Calculated properties

1. NaAlTe2 in I4/mcm: HSE06 theoretical least direct gap 2.07 eV, theoretical band gap with spin-orbit coupling 1.97 eV, density 4.34 g/cm³, energy above competing phases 14 meV/atom
2. Mg4Hg3PbSi8P16 in I-4: r2SCANh density 3.96 g/cm³, energy above competing phases 40 meV/atom
3. YRhO3(001) surface in Pnma: r2SCAN+rVV10 surface energy 2.12 J/m²
4. HfSi6Te8 in R-3: r2SCAN+rVV10 bulk modulus 23 GPa
5. Sr2Sb2O5 in P2_1/m: the study of doping limits (r2SCAN, against HSE06's band edges) n-type doping limit below the conduction-band bottom 0.26 eV
6. AgZn2GaSe4 in I-42m: HSE06 complexity factor of the holes in HSE06 1.1, hole mass in HSE06, in the lightest direction 0.64 mₑ, hole mass in HSE06, in the heaviest direction 0.78 mₑ, least vertical distance from the holes' band to the next, near its edge, in HSE06 0.00 eV, assured complexity factor of the holes in HSE06 1.1, assured density-of-states mass of the holes in HSE06 0.77 mₑ
7. Ti3SiN in Cmcm, interstitial silver: r2SCAN volume that one added Ag atom takes up 25.8 Å³, change of the cell's net moment with one Ag atom added 0.00 μB
8. Ce2Nd2O7 in Cmcm: G0W0 from r2SCAN, before the exciton (remark: 4f levels left out) theoretical band gap by G0W0, before the exciton 3.79 eV
9. Zr8C4O3 in R-3m: LDA volume 12.9 Å³ per atom
10. Bi3Sb in R3m, (10-14) surface: r2SCAN+D4 surface energy 0.39 J/m²
11. Mg2In2Te5 in C2: r2SCAN volume 35.9 Å³ per atom
12. Pd2HfGa(10-12) surface in P6_3/mmc: r2SCAN work function 4.09 eV
13. Sc4CS2 in Cmmm: r2SCAN bulk modulus 92 GPa
14. CrB-type HfAl: r2SCAN+rVV10 net magnetic moment 0.00 μB per atom
15. SrSbF5 in Pbcm: r2SCAN static permittivity that screens a point charge 8.5
16. Mn5PdS8 in C2/m: r2SCAN (remark: the magnetic order is undecided) largest atomic moment 3.91 μB, magnetisation 0.00 T, size of the spin polarisation at Fermi level 0.00 %, lead of parallel spins over the best other order -45 meV per magnetic atom